Computed values

With DFT-PBEsol, we obtain for tetragonal RuCuAl [I4mm] a near-Fermi-level density of states (DOS, window half-width ≈ 0.2 eV) of 0.992 states/eV per atom, an average Fermi velocity of 2.898 10⁵ m/s, a GH of 67.17 GPa, a polycrystalline Young's modulus (Hill) of 180.2 GPa, an intraband plasma frequency ωp (isotropic average) of 4.784 eV and an ωp (basal plane) of 5.032 eV.